## Al₃Sn (Pm3̄m, No. 221)
DFT-r2SCAN results
ρ(300 K): 6.8 uOhm cm

## ZnHgTi₂O₆ (R3, No. 146), +1.2% uniaxial strain along [0001]
HSEsol results
calculated band-gap energy: 3.82 eV